First-principles data

Sb8Se3 in #12, neutral missing Sb atom (site 3 of 4), 44-atom simulation cell / r²SCAN+D3(BJ) / DOS within ~0.4 eV of EF 0.219 states/eV per atom
Co-Ag-Cu compound Co2AgCu2 in #156, Zn at the Co position (site 4 of 4), 25% Zn doping / DFT-HSE06 / DOS within ~0.4 eV of EF 0.288 states/eV per atom / spin polarization near the Fermi level -22.65 % / M_tot per cell 5.961 μB / maximum local spin moment 2.158 μB
Ag-Ga-Sn compound Ag12Ga3Sn in #123, neutral antisite Ag on the Ga sublattice (site 1 of 2), 32-atom simulation cell / BEEF-vdW (remark: doubtful) / DOS within ~0.4 eV of EF 0.332 states/eV per atom
Pt-Ni-Cu compound PtNiCu2 in #139, Co at the Ni position, 1 out of 8 / r²SCAN+rVV10 / DOS within ~0.4 eV of EF 1.002 states/eV per atom / maximum local spin moment 2.266 μB